Simulation summary

Q: What does r2SCAN give for an In atom (bonded to 5 O; 4.00 Å from the defect) at an O vacancy holding two H (charge 0; as two H on metals; the missing O was bonded to 1 In and 2 Ga; nearest metals Ga at 2.0 Å, Ga at 2.0 Å, In at 2.4 Å, Zn at 2.9 Å and Zn at 3.0 Å) in amorphous InGaZnO₄ (remark: not checked against measurements; a learned potential made the glass; with the core hole its sign may differ)?
A: The initial-state indium 1s core-electron binding energy minus its mean value in the film without defects is -0.03 eV and the In 1s binding energy shift in the initial-state approximation, relative to the same atom without the defect is 0.14 eV.